compound; space group; system; functional; average distance from each atom to its closest neighbor [Å]; average of the 4 shortest interatomic distances from the Fe site [Å]
FeCoCl3I; P1, No. 1; in the unit cell of CuCoCl3I; DFT (PBEsol); 2.278; 2.320